According to HSE06 hybrid DFT, barium nickel thorium oxide (Ba2NiThO6) in No. 12 has a computed direct band gap of 2.97 eV. At the r2SCAN meta-GGA level, cobalt hydride (Co9H7) in No. 162 shows an atomic volume of 7 Å3/atom. At the r2SCAN+rVV10 level, Te2S3 in Cm shows an enthalpy of formation of 0.1 eV atom⁻¹. At the r2SCAN+U level, titanium niobium fluoride (TiNbF6) in No. 2 shows an enthalpy of formation of -3.3 eV atom⁻¹. According to HSE06 hybrid DFT, strontium technetium oxide (Sr3Tc2O7) in No. 139 has an atomic volume of 13 Å3/atom. At the r2SCAN meta-GGA level, lanthanum cobalt hafnium nitride (LaCoHf2N4) in No. 51 (remark: the magnetic order is undecided) shows a net magnetization of 0.0 μB per atom. According to r2SCAN meta-GGA, intermetallic Cr2NiIr3 in No. 189 has a shear modulus G of 138 GPa and a Young's modulus of 350 GPa. According to r2SCAN meta-GGA, palladium hafnium oxide (PdHf2O6) in No. 60 has an atomic volume of 12 Å3/atom. According to DFT (PBEsol), intermetallic ScTi4Co3Pd12 in No. 160 (remark: the magnetic order is undecided) has a net magnetization of 0.1 μB per atom. According to r2SCAN meta-GGA, intermetallic Zr2Nb4Mn7(01-12) surface in No. 166 has a specific surface energy of 2.0 J/m^2. At the r2SCAN meta-GGA level, intermetallic SmFe10Al2 in No. 71 shows an atomic volume of 14 Å3/atom. According to r2SCAN meta-GGA, intermetallic VFeAl in No. 74 has an enthalpy of formation of -0.1 eV atom⁻¹. At the r2SCAN meta-GGA level, copper ruthenium oxide (Cu2RuO5) in No. 10 shows a net magnetization of 0.0 μB per atom. According to r2SCAN+rVV10, Cu2MgGeSe4(110) surface in No. 82 has a specific surface energy of 0.9 J/m^2. At the r2SCAN+rVV10 level, Ca2OCl2 in No. 166 shows an enthalpy of formation of -2.9 eV atom⁻¹. According to r2SCAN meta-GGA, vanadium manganese silicide (V7Mn8Si) in No. 221 has an increase in the magnetic moments when the cell volume grows by 1% of 1.72 %. Experimentally, MnWO4 (monoclinic, P2/c) has a formation enthalpy of -1305 kJ/mol (298 K). At the r2SCAN+U level, MnWO4 (manganese tungstate) in No. 109 shows an enthalpy of formation of -2.2 eV atom⁻¹. According to HSE06+D3, C28H30O2N8Se8S4 in P-1 has an enthalpy of formation of 0.0 eV atom⁻¹. According to r2SCAN meta-GGA, intermetallic HfVZn2 in No. 166 has a density ρ of 9.57 g/cm^3, an energy relative to competing phases of -4 meV/atom, an atomisation energy per atom of 3.71 eV atom⁻¹ and a total DOS at the Fermi energy of 0.39 per eV per atom. According to r2SCAN meta-GGA, RuSi2O6 in No. 14 has an atomic volume of 12 Å3/atom. According to r2SCAN meta-GGA, RbInGeCl6 in No. 2 has an enthalpy of formation of -1.4 eV atom⁻¹. According to r2SCAN+U, FeF3 (iron(III) fluoride) in No. 212 has an E(trial's own order) − E(lowest order found, collinear or not) of 12.0 meV per magnetic atom, an energy gain of noncollinear order at fixed geometry of 12.3 meV per magnetic atom, an angle between moments on the nearest non-collinearly aligned neighbours of 120 deg, a noncollinear stabilization energy relative to the most stable collinear configuration of 11.2 meV per magnetic atom, an energy lowering from the most stable planar or collinear to a non-coplanar spin structure of 0.0 meV per magnetic atom and an E_FM − E_min (minimum over collinear and non-collinear orders) of 116 meV per magnetic atom. At the r2SCAN meta-GGA level, the (121) surface of YReN3 in Pnma shows a work function φ of 4.3 eV. According to r2SCAN meta-GGA, intermetallic Fe2Ni2Ir in No. 11 (remark: the magnetic order is undecided) has a maximum local moment m_max of 3.24 Bohr magnetons, a μ_0M_s of 1.63 T, an absolute value of the spin polarization at E_F of 50 % and a FM stabilisation energy against the most favourable competing order of 1 meV per magnetic atom. According to r2SCAN meta-GGA, intermetallic Na2TcPb in No. 123 has an enthalpy of formation of 0.1 eV atom⁻¹. At the r2SCAN meta-GGA level, W2Mo2CH2 in No. 55 shows an enthalpy of formation of 0.0 eV atom⁻¹. According to r2SCAN+U+rVV10, Mn3Br8 in C2/c has a computed bandgap energy of 0.0 eV. According to r2SCAN meta-GGA, SrIr5Ge3 in P21/m has an enthalpy of formation of -0.4 eV atom⁻¹. According to r2SCAN+U, aluminum ruthenium vanadium oxide (AlRuVO5) in No. 13 has an enthalpy of formation of -2.3 eV atom⁻¹. At the r2SCAN+rVV10 level, HC(NH2)2FeS2 in No. 2 shows a density ρ of 2.04 g/cm^3, an energy relative to competing phases of 59 meV/atom and an atomisation energy per atom of 3.98 eV atom⁻¹. In experiments on Fe2TiO4 (spinel, Fd-3m), the Curie temperature is 142 K. At the r2SCAN+U fit to orders, Monte Carlo level, Fe2TiO4 (iron orthotitanate) in No. 12 (transition: Curie) shows a Curie temperature T_C by total-energy mapping of 42 K. According to r2SCAN meta-GGA, strontium calcium hydride (Sr2CaH6) in No. 14 has an atomic volume of 14 Å3/atom.